Calculated properties

## free-standing (112) slab of tetragonal (P42/nmc) HfO₂ with 8 cation layers, indexed on a 3.6 × 3.6 × 5.2 Å cell, with 1 HF taken up on each face per 36 Å² cell
r2SCAN+rVV10 results
remark: not checked against measurements
E_rel of the parent crystal (reference: bulk monoclinic P21/c): 127.8 meV per cation